First-principles data

r2SCAN + one-dimensional multiphonon theory with HSE06 coupling gives the N(O) defect in monoclinic hafnium oxide (O site in a shell of 4 Hf, mean radius 2.20 Å, charge states 0 and -1 with net moments of 1 μB and 0 μB respectively, the 0 state being metastable) (remark: one charge is never the lowest (negative U); the host also self-traps holes; from an extrapolated curve; other routes probably dominate; depends on where the coupling is taken; such values missed their lab check badly, and real capture can be far faster) a direct multiphonon capture cross-section at 300 K (hole capture at charge -1) of 3.1e-15 cm².
r2SCAN + one-dimensional multiphonon theory with HSE06 coupling predicts that the Si(N) defect in wurtzite gallium nitride (space group P6₃mc) (total magnetization (μB): 0 for q = +3, 1 for q = +2) (remark: it has rearranged away from the named sites; one charge is never the lowest (negative U); the same atoms are lower as another defect; the repulsion is overstated; such values missed their lab check badly, and real capture can be far faster) has a direct multiphonon capture cross-section at 300 K (hole capture at charge +2) of 4.5e-20 cm².
DD-r2SCAN + one-dimensional multiphonon theory with HSE06 coupling gives the Pd(Si) defect in 4H-silicon carbide (Si_h site, net magnetic moment 1 μB when the charge is +1 and 2 μB when it is 0) (remark: from an extrapolated curve; other routes probably dominate; such values missed their lab check badly, and real capture can be far faster) a direct multiphonon capture cross-section at 300 K (hole capture at charge 0) of 2.7e-18 cm².
r2SCAN + one-dimensional multiphonon theory with HSE06 coupling gives the Zn(In) defect in InGaZnO₄ (IGZO) (space group P2/m) (cations ordered, In site, first shell of 6 O with mean distance 2.19 Å, m_tot = 1 μB at q = 0 and 0 μB at q = -1, metastable (not lowest-energy) state at q = -1) (remark: from an extrapolated curve; near or past the s-wave limit, so it only shows fast capture; such values missed their lab check badly, and real capture can be far faster) a direct multiphonon capture cross-section at 300 K (hole capture at charge -1) of 3.7e-14 cm².
DD-r2SCAN + one-dimensional multiphonon theory with HSE06 coupling gives interstitial N in β-Si3N4 (space group P63/m) (net spin 1 μB at charge +2 and 0 μB at charge +1) (remark: from an extrapolated curve; such values missed their lab check badly, and real capture can be far faster) a direct multiphonon capture cross-section at 300 K (hole capture at charge +1) of 4.1e-21 cm².
HISS + one-dimensional multiphonon theory with HSE06 coupling gives the Bᵢ defect in c-silicon (total magnetization (μB): 1 for q = 0, 0 for q = -1) (remark: one charge is never the lowest (negative U); such values missed their lab check badly, and real capture can be far faster) a direct multiphonon capture cross-section at 300 K (electron capture at charge 0) of 1.4e-14 cm².
r2SCAN + one-dimensional multiphonon theory with HSE06 coupling predicts that the Ga(Si)-Hᵢ complex in alpha-quartz silica (M_tot = 1 μ_B at q = -1, M_tot = 0 μ_B at q = -2, metastable state at q = -2) (remark: it has rearranged away from the named sites; one charge is never the lowest (negative U); the pair isn't bound at some charges; the repulsion is overstated; such values missed their lab check badly, and real capture can be far faster) has a direct multiphonon capture cross-section at 300 K (electron capture at charge -1) of 1.7e-22 cm².
HSE06 + one-dimensional multiphonon theory gives the In(As) defect in CuAu-I ordered In₀.₅Ga₀.₅As (total magnetization (μB): 1 for q = +1, 0 for q = 0) (remark: other routes probably dominate; such values missed their lab check badly, and real capture can be far faster) a direct multiphonon capture cross-section at 300 K (electron capture at charge +1) of 1e-16 cm², a direct multiphonon capture cross-section at 150 K (electron capture at charge +1) of 7.2e-17 cm², a direct multiphonon capture cross-section at 450 K (electron capture at charge +1) of 1e-16 cm², a direct multiphonon capture coefficient at 300 K (electron capture at charge +1) of 6.3e-09 cm³/s and an activation energy of the capture cross-section near 300 K (electron capture at charge +1) of 0.00 eV.